crystal  space group  system  theory  result
Ti2Al2C  P-3m1  -  r²SCAN+D4  calculated band-gap energy 0.00 eV
V6SiAs  Pm-3, no. 200  -  r²SCAN+rVV10  ΔEf -0.55 eV/atom
SiSe  Cmc21, no. 36  -  HSE06, on the structure from r²SCAN+D4  ion-clamped dielectric constant from the HSE06 hybrid functional 12.44
scheelite-type PbWO4  I41/a, no. 88  temperature: 300  DFT (PBEsol)  largest principal value of the PBEsol BTE lattice thermal conductivity tensor at 300 K 1.46 W m⁻¹ K⁻¹; PBEsol-BTE mean phonon thermal conductivity at 300 K neglecting phonon-isotope scattering 1.42 W m⁻¹ K⁻¹; four-phonon scattering fraction for heat-carrying phonons at 300 K (BTE, PBEsol) 14.1 %; MFP above which phonons contribute half of κL at 300 K from the Boltzmann transport equation with PBEsol 4.8 nm; κL along a at 300 K (PBEsol, phonon BTE) 1.46 W m⁻¹ K⁻¹; b-axis lattice thermal conductivity κ_lat at 300 K (PBEsol, phonon BTE) 1.46 W m⁻¹ K⁻¹
ErHg2In  Fm-3m  (211) surface  DFT-LDA  surface formation energy 0.88 J/m^2
Mg2ZnN2  I4/mmm  -  r²SCANh  calculated band-gap energy 1.35 eV
Pd2Cu11Zn7 (001) surface  P4/mmm, no. 123  another cut  DFT (r2SCAN)  work function φ 4.20 eV
YWN3  Pnma  temperature: 300  hybrid DFT (HSE06)  c-axis κl at T = 300 K obtained by solving the BTE at the HSE06 level 4.29 W m⁻¹ K⁻¹